Computed values

| Compound | Case | Method | Remark | IR intensity per cell with the field normal to the surface [km/mol] |
|---|---|---|---|---|
| α-cristobalite SiO2(101) with 4.9 single silanols per nm² | band of the O-H stretch of OH bonded to Si (one mode per cell) at the reacting site before the step O-SiMe3* + SiH(NMe2)3 → O-SiH(NMe2)2* + SiMe3(NMe2) (earlier: SiMe3(NMe2) binds at O-H and loses NMe2 as HNMe2), 1.6 nm² cell | r²SCAN+rVV10 | not checked against measurements | 29 |